Simulation summary

LAK with a full core hole on r²SCAN geometries gives an O atom (neighbours Zn at 1.90 Å (which has 4 O), Zn at 1.95 Å (4 O), In at 2.09 Å (5 O), Zn at 2.09 Å (5 O); 3.29 Å from the defect) at an O vacancy (charge 0; the missing O was bonded to 1 In, 1 Ga and 1 Zn; nearest metals Ga at 1.6 Å, In at 2.4 Å, Zn at 2.5 Å, Zn at 2.8 Å and In at 3.0 Å) in amorphous InGaZnO4 (cooled at 270 K/ps) (remark: such values missed their lab check; a learned potential made the glass; it may ionize in a larger cell) a defect-induced shift of the same atom's O K-edge onset of -0.34 eV and an O K-edge XAS centroid shift vs. the same atom in the defect-free structure of 0.11 eV.